First-principles data

Calculations on tetragonal Ti₅Cu₃ (space group P4/mmm) with r2SCAN yield an E_form of -0.1 eV atom⁻¹.
Calculations on rhombohedral LiSnAs (space group R3̄m) with r2SCAN+rVV10 yield an E_form of -0.4 eV atom⁻¹.
With PBEsol, we obtain for monoclinic TiSiP₂ (space group Pm) an E_form of -0.7 eV atom⁻¹.
With PBEsol, we obtain for cubic vanadium dioxide (VO₂) (space group Fm3̄m) an E_form of -2.2 eV atom⁻¹. In the lab, V2O4 (P21/c) shows a formation enthalpy of -342 kcal/mol, or -2.47 eV/atom (298 K).
Calculations on monoclinic Sn₃Ge₃S₃TeSe₂ (space group Cm) with LAK (remark: doubtful: it includes the strain energy of another functional's geometry) yield an E_form of -0.2 eV atom⁻¹.
With PBEsol, we obtain for Ag2BiGaTe4 (space group I-4) an E_form of -0.1 eV atom⁻¹.
Calculations on ScInS2 (space group P63/mmc) with HSE06 yield an E_form of -1.5 eV atom⁻¹.
With r2SCAN+rVV10+SOC, we obtain for Li2SnI6 (space group R-3) an E_form of -1.1 eV atom⁻¹.
Calculations on Zn3ScS4 (space group Cmmm) with PET-OMat-S (machine-learned potential) yield an E_form of -0.8 eV atom⁻¹.
With MACE-MPA-0 (machine-learned potential), we obtain for rhombohedral Hf₂IrAl₃ (space group R3̄m) an E_form of -0.7 eV atom⁻¹.
With HSE06, we obtain for hexagonal Zr₄AlB₇ (space group P6̄m2) an E_form of -0.9 eV atom⁻¹.
Calculations on tetragonal Ca₂HfS₄ (space group I4/mmm) with LDA yield an E_form of -1.9 eV atom⁻¹.
Calculations on orthorhombic LaPtPdAu (space group Pmmm) with r2SCAN yield an E_form of -0.8 eV atom⁻¹.
With LDA, we obtain for Ti3TaGa2C2 (space group P3m1) an E_form of -0.8 eV atom⁻¹.
With r2SCAN, we obtain for Na3AgO2 (space group Ibam) an E_form of -1.2 eV atom⁻¹.
With GAM, we obtain for In2Al2NSb3 (space group P-4m2) an E_form of 0.4 eV atom⁻¹.